When the V_O-N_O associate in zircon (ZrSiO₄) (charge 0, spin 1/2, about Cs symmetry, nucleus: Si with 4 O at 1.63 to 1.65 Å, 5.54 Å from the atom with the most spin) is calculated with DFT-HSE06 (remark: this charge is never the stable one; the isotropic part lacks core polarization), the Si-29 contact hyperfine constant is -11.2 MHz and the A_dip(²⁹Si) (A∥ = A_iso + 2A_dip) is -0.47 MHz.

We ran DFT-r2SCAN on the antipolar Pbca phase of ZrO₂ with 6.25% Sn substitution on the cation sublattice (εxx = εyy = -2% referred to the polar phase's (111) plane, this phase's own lowest-energy orientation, one SQS realization, Zr₃₀Sn₂O₆₄) (remark: not checked against measurements) and found that its short lattice constant of the pseudocubic cell is 5.013 Å, its intermediate pseudocubic lattice parameter is 5.064 Å and its longest pseudocubic lattice constant is 5.236 Å.

We ran RPBE on Cu substituting for Al at the coincidence interface of NiAl(110) with Si-terminated 3C-SiC(111) (one solute atom per 1.16 nm², matched at 10:14 surface cells, rotated by 10.9°, SiC strained by 1.4% and -0.6%) (remark: not checked against measurements; an idealized interface, with no sites tried inside the SiC) and found that its lowest segregation energy, referenced to a substitutional site in bulk NiAl (negative values favour segregation) is -0.24 eV.

When an In atom (bonded to 5 O; 2.97 Å from the defect) at interstitial H (charge -1; as H on metal; nearest metals Zn at 1.7 Å, In at 2.1 Å, In at 2.2 Å, In at 3.0 Å and In at 3.0 Å) in amorphous In-Zn oxide (In:Zn = 2:1) is calculated with LAK on r2SCAN geometries (remark: such values missed their lab check, which had only other elements; a learned potential made the glass; usually not the lowest form at this charge; the sign means little, as η is near 1), the C_Q(¹¹⁵In) is -152 MHz.

We ran PBEsol ΔSCF on r2SCAN+rVV10 geometries on a C atom (in C9H24HfN3; bonded to 2 H, N and C; one of 3 alike) of the adsorbed product of the step O-H* + Hf(NEtMe)4 → O-Hf(NEtMe)3* + HNEtMe on hydroxylated m-ZrO₂(-111) termination (per nm²: 2.3 terminal OH, 2.3 μ-OH, 2.3 H₂O) (surface coverage 0.75 nm⁻²) (remark: not checked against measurements; the product may have lower forms) and found that its XPS chemical shift of C 1s vs. C bonded to 2 H, N and C in Hf(NEtMe)4(g) is -0.81 eV.

When an O atom (bonded to 1 In and 2 Ga; 2.63 Å from the defect) at interstitial H (charge -1; as H on metal; nearest metals Zn at 1.6 Å, In at 1.9 Å, Ga at 2.5 Å, Ga at 3.0 Å and Ga at 3.4 Å) in amorphous indium gallium zinc oxide with an atomic ratio of In:Ga:Zn = 1:1:2 is calculated with DFT-r2SCAN (remark: such values missed their lab check; a learned potential made the glass; usually not the lowest form at this charge; includes a lasting rearrangement of the glass), the ¹⁷O C_Q is 6.12 MHz and the EFG asymmetry parameter η is 0.12.

We ran binary-encounter-Bethe (BEB) theory on G0W0 levels//ωB97X-D3(BJ) on gaseous SbHCl (name: chlorohydridoantimony) (remark: this method missed its lab check) and found that its peak value of the total electron ionisation cross-section Q_ion is 8.94 Å².

We ran r2SCAN on r2SCAN+rVV10 geometries on a surface Cu atom (bonded to O; 1.1 Å below the adsorbate-free surface's top heavy atom; one of 2 alike) beside reacted NF3 (split into NO (with O from the slab, with no bond to the surface) and 3 × F (on Cu)) on bare Cu2O(111) (coverage 0.81 per nm²) (remark: another termination may be more stable; the surface is metastable, as it has a lower form; includes a rearrangement of the slab; other products may be lower; less sure, as electrons probably drifted into a level that the hole pulls down) and found that its final-state Bader charge of Cu, including the core-hole charge is 0.83 e.